Calculations on Ag2 Cu1 Sn1(010) surface [P2_1/m] (6.9 Å thin film) with PBEsol (remark: doubtful) yield a near-Fermi-level density of states (DOS, window half-width ≈ 0.2 eV) of 0.331 states/eV per atom.
With PBE, we obtain for an atomically thin sheet of Fe1 Ni3 S4 a work function Φ of 4.92 eV.